WO2I_ads → WO2_ads + I_ads on silicon-terminated tetragonal WSi2(112)
functional: optB88-vdW//rev-vdW-DF2
remark: the same calculation in rev-vdW-DF2 missed its lab check
activation barrier from the adsorbed reactant: 0.17 eV

cubic Au (space group No. 225), N interstitial migration, path: the lowest for long-range travel
functional: PBEsol
remark: this method missed its lab check
migration barrier at a hydrostatic volume change of -1.5%: 0.679 eV
migration barrier at a hydrostatic volume change of +1.5%: 0.682 eV
migration barrier at -2% biaxial strain in the (111) plane in the most favourable orientation: 0.611 eV
migration barrier at +2% biaxial strain in the (111) plane in the most favourable orientation: 0.602 eV
migration barrier at -1% strain under uniaxial stress along [100] in the most favourable orientation: 0.681 eV
migration barrier at +1% strain under uniaxial stress along [100] in the most favourable orientation: 0.681 eV